Calculated properties

formula & symmetry & case & method & remark & result \\
\hline
fragmentation of surface-bound SiH$_3$SiH$_2$ into surface-bound SiH$_3$ and SiH$_2$ on the silicon-terminated (10$\bar{1}$1) face of MoSi$_2$ in its hexagonal form & - & - & rev-vdW-DF2 & this method missed its lab check; a bond is so stretched that an adsorbate may be little more than its pieces; further bonds break past the saddle & activation barrier relative to the adsorbed reactant 0.25 eV \\
the gas-phase dissociative ionization e⁻ + MoCp2(OMe)2 → MoCp(OMe)2⁺ + Cp + 2 e⁻ & - & - & PBE0-D3(BJ)//ωB97X-D3(BJ) & not checked against measurements & thermochemical threshold at 0 K 7.99 eV \\
reaction Ni(dmap)2* → Ni(dmap)* + dmap* on Ni-terminated δ-Ni2Si(100) (axes b < a < c) & - & dmap: 1-dimethylamino-2-propoxide & RPBE//rev-vdW-DF2 & DFT didn't follow the whole path & activation barrier relative to the adsorbed reactant 0.52 eV; saddle-point energy with respect to the gaseous reactant 0.14 eV \\
gas-phase protolysis Rh(CH2CHCH2)3 + HN(CH3)2 → Rh(CH2CHCH2)2(N(CH3)2) + CH3CHCH2 & - & - & r2SCAN-D4//ωB97X-D3(BJ) & the same calculation in ωB97M-V missed its lab check on activation energies; the saddle lies below the separated products & ΔH‡(298 K) relative to separated reactants on the singlet surface 48.9 kJ mol⁻¹ \\
monoclinic HfO2 & P21/c & Ta on Hf's site, charge -1, spin 1, about C1 symmetry, nucleus: O with 3 Hf at 2.12 to 2.24 Å and 1 Ta at 2.21 Å, 2.21 Å from the atom with the most spin & DD-PBE0 on HSE06 geometries & - & a$_{iso}$(¹⁷O) 0.84 MHz; axial component of the ¹⁷O hyperfine tensor, (A∥ − A$_{iso}$)/2 -2.66 MHz; nuclear quadrupole coupling constant of ¹⁷O -1.01 MHz; ∫(ρ↑ − ρ↓) dV over the atom's Voronoi cell 0.073 electrons \\
CuAl$_2$ (copper dialuminide) & I4/mcm, #140 & C_i-O_i defect pair, θ phase structure, 96-site supercell & r2SCAN meta-GGA & not checked against measurements; only an order of magnitude, with no vibrational entropy & log₁₀ K$_{pair}$ at 100 °C (dilute-limit equilibrium ratio of pair concentration to the product of isolated-solute concentrations, all per host atom) 2.7; log₁₀ K$_{pair}$ at 400 °C (dilute-limit equilibrium ratio of pair concentration to the product of isolated-solute concentrations, all per host atom) 2.0 \\
w-aluminum nitride & - & P incorporated on the Al sublattice (P$_{\mathrm{Al}}$), charge +1, spin 1/2, about Cs symmetry, nucleus: Al with 4 N at 1.87 to 1.93 Å, 3.18 Å from the atom with the most spin & r2SCAN on HSE06 geometries & this charge is never the stable one & quadrupole coupling constant C$_Q$(²⁷Al) 4.15 MHz; ∫(ρ↑ − ρ↓) dV over the atom's Voronoi cell 0.027 electrons \\
Mo(110), with half a layer of O in threefold hollows (2×1) & - & C atom (in C4H10AlO; bonded to 3 H and C; one of 2 alike) of reacted AlMe2(OiPr) (split into C4H10AlO (on Mo and O) and CH3 (on Mo)), coverage 0.89 per nm² & RPBE ΔSCF on r2SCAN+rVV10 geometries & not checked against measurements; other products may be lower; the hole is probably overscreened in this small cell & core-level C 1s binding-energy shift (relative to C bonded to 3 H and C in gaseous AlMe2(OiPr), after adding the adsorbate-free surface's work function) -0.11 eV \\
GaP (gallium phosphide) & F$\bar{4}$3m, #216 & Al replacing Ga at the coherent twin interface with (111) twin plane, a rotation twin, charge 0, relative to its site in the bulk & HSE06 on r2SCAN geometries (VASP) & not checked against measurements & segregation energy E$_{seg}$ (negative if favourable) in locally hexagonal stacking, 1.2 Å from the fault centre on the anion-face side 0.000 eV; site energy at 2.0 Å from the fault center toward the cation face (cubic stacking) -0.008 eV \\
organosilicate glass (SiCOH) with one methyl group to three Si (modelled as Si30C10O55H30) & - & one H2 molecule, at one cell's bottleneck, centred 2.11 Å from the nearest atom of the undisturbed glass, closest contact H to H 2.25 Å & r2SCAN+rVV10 & the glass is a bond-switching model; the top is approximate, as no saddle converged & jump length across the barrier 6.4 angstrom; max. net displacement of a matrix atom in the diffusion jump 0.2 angstrom; hopping barrier for that one jump from its shallower minimum, using coarser settings 0.25 eV; single-jump E$_a$ from the more stable side (coarser settings) 0.27 eV \\
the gas-phase reaction In(OEt)3 → InH(OEt)2 + MeCHO & - & - & transition-state theory on ωB97M-V//PBE0-D3(BJ) & not checked against measurements & base-10 logarithm of the high-pressure limiting rate constant (in s⁻¹) at 200 °C -0.9; base-10 logarithm of the high-pressure limiting rate constant (in s⁻¹) at 300 °C 1.7; base-10 logarithm of the high-pressure limiting rate constant (in s⁻¹) at 400 °C 3.4 \\
amorphous In-Ga-Zn oxide (In:Ga:Zn = 4:2:3) & - & O atom (bonded to 1 In, 1 Ga and 1 Zn; to 2 In, 1 Ga and 1 Zn without the defect; 3.17 Å from the defect) at an O vacancy (charge +2; the missing O was bonded to 2 In and 1 Zn; nearest metals Zn at 2.0 Å, In at 2.4 Å, In at 2.6 Å, In at 3.1 Å and Zn at 3.1 Å) & HSE06 on r2SCAN geometries & such values missed their lab check; a learned potential made the glass & electric quadrupole coupling constant C_Q of the O-17 nucleus 1.49 MHz \\
clean GaAs(001)-β2(2×4) & - & reaction H2(g) → H* + H* (dissociative adsorption) at the two atoms of one dimer (bare As and bare As), the dimer is a top one, 2.55 nm² cell & HSE06-D3(BJ)//r2SCAN+rVV10 & not checked against measurements & E$_{ads}$ before reaction (negative = bound) -0.12 eV; reaction energy ΔE, separated reactants → product 0.99 eV \\
initially clean Ru(0001) after adsorption of 7.9 N atoms per nm² & - & reaction NH3(g) → N(surface) + 3/2 H2(g), 0.76 nm² cell & RPBE//r2SCAN+rVV10 & r2SCAN+rVV10 missed its lab check & mean ΔE$_{rxn}$ from zero up to this coverage 0.59 eV \\
NiAl(110) (clean surface) & - & C atom (bonded to 2 H, C and Ga; C-C 1.52 Å, C-Ga 1.99 Å) of intact adsorbed GaEt3, coverage 1.08 per nm² & PBEsol ΔSCF on r2SCAN+rVV10 geometries & its lab check passed, but had no case like this; at best metastable, as a reacted form is lower & Fermi-referenced C 1s XPS binding energy calibrated to a single measured peak 283.65 eV \\
P42/nmc-phase ZrO$_2$ whose cation sites are 3.12% Be and whose O sites are 1.56% vacant, the vacancies compensating the dopant & - & clamped to the polar phase's (001) plane at 0% biaxial strain, in its own lowest orientation, one quasi-random Zr31BeO63 cell & DFT-LDA & not checked against measurements & pseudocubic short-axis length 5.015 angstrom; intermediate pseudocubic lattice parameter 5.034 angstrom; long-axis lattice parameter of the pseudocubic cell 5.208 angstrom \\
PCl$_3$ adsorbed on Si(111)-(1×1)-H with monolayer H termination of the top Si atoms & - & coverage 0.87 per nm², intact & r2SCAN+rVV10 & - & adsorbate charge state from Bader charge analysis (net charge, electron gain negative) -0.03 e; vacuum level shift upon adsorption 0.21 eV \\
(0001)-oriented β-Si$_3$N$_4$ with 6.0 NH$_2$ and 6.0 NH surface species per nm² & - & band of the symmetric N-H stretch of NH2 bonded to Si (2 modes per cell) at the reacting site after the step N-H* + Hf(NEtMe)4 → N-Hf(NEtMe)3* + HNEtMe, 1.5 nm² cell & r2SCAN+rVV10 & such values missed their lab check in r2SCAN+rVV10; the product may have lower forms & intensity-weighted centroid of the harmonic frequencies 3501 cm^-1; anharmonicity-corrected wavenumber (Morse model) 3340 cm^-1; harmonic frequency with H replaced by D 2531 cm^-1 \\
wurtzite Al0.67Sc0.33N with B on 16.7% of the cation sites & - & (0001) film at +2% biaxial strain, one quasi-random Al24Sc16B8N48 cell & DFT (PBEsol) & the same calculation in r2SCAN+rVV10 missed its lab check & electromechanical coupling factor kt² 26.9 % \\
N on O's site in amorphous In-Ga-Zn oxide (In:Ga:Zn = 5:1:6) & - & at an O site originally bonded to In at 2.14 Å, In at 2.20 Å, In at 2.21 Å & HSE06 hybrid DFT & a learned potential made the glass; not checked against measurements, and a related check on crystals missed; the RPA puts such levels lower in energy; one site in one model & E$_c$ − ε(-1/+1) 0.21 eV \\
polar orthorhombic (Pca21) HfO2 with Sc on 18.8% of the cation sites and compensating vacancies on 4.69% of the O sites & - & stress-free, one quasi-random Hf26Sc6O61 cell, single domain, axis 1 the long one and 3 along the polarization as counted from fluorite & r2SCAN+rVV10 & not checked against measurements; the polar phase is strongly distorted; a more distorted form of the stress-free polar phase is lower & elastic constant C$_{11}$ 328 GPa; elastic constant C$_{22}$ 397 GPa; elastic constant C$_{33}$ 408 GPa; elastic constant C$_{23}$ 124 GPa; elastic constant C$_{13}$ 89 GPa; elastic constant C$_{12}$ 122 GPa \\
the fcc Rh(111) / 4 atomic planes of Mo2N (fcc metal with ordered N in half of its octahedral holes)(001) / fcc Rh(111) junction & - & listed from the bottom up, matched at 15:5:15 surface cells, strained by up to 2.5%, each crystal's close-packed rows turned from the last one's by 4° then 4°, the two leads twinned & LAK + Landauer transport & the same calculation in r2SCAN missed its lab check on sharp joins of pure metals; an idealized interface & RA 2.49 fΩ m²; mean electron reflection probability 84.9 %; area-normalized Landauer conductance 0.3406 ×10¹⁵ S/m² \\
the gas-phase abstraction Ir(EtCp)(cod) + H → Ir(cyclo[CH2CH2CHCHCH2CHCHCH])(EtCp) + H2 & - & cod: 1,5-cyclooctadiene & r2SCAN-D4//ωB97X-D3(BJ) & the same calculation in ωB97M-V missed its lab check on activation energies & enthalpic barrier at 298 K from infinitely separated reactants along the doublet reaction path -17.4 kJ mol⁻¹ \\
cerium-doped HfO$_2$ in the polar Pca2_1 phase, Ce on 6.25% of cation sites & - & (111) film at 0% biaxial strain, one quasi-random Hf30Ce2O64 cell, single domain, axis 1 the long one and 3 along the polarization as counted from fluorite & DFT (PBEsol) & not checked against measurements & elastic constant C$_{11}$ 376 GPa; elastic constant C$_{22}$ 391 GPa; elastic constant C$_{33}$ 381 GPa; elastic constant C$_{23}$ 133 GPa; elastic constant C$_{13}$ 119 GPa; elastic constant C$_{12}$ 151 GPa \\